Simulation summary

amorphous InGaZnO4, O atom (bonded to 1 In, 1 Ga and 1 Zn; 3.17 Å from the defect) at interstitial H (charge +1; as a hydroxyl; nearest metals Ga at 2.5 Å, Zn at 2.5 Å, Zn at 2.5 Å, Zn at 2.6 Å and Ga at 3.0 Å); r2SCAN (remark: such values missed their lab check; a learned potential made the glass); ¹⁷O quadrupolar coupling constant C_Q: 3.94 MHz; quadrupolar asymmetry parameter ηQ: 0.73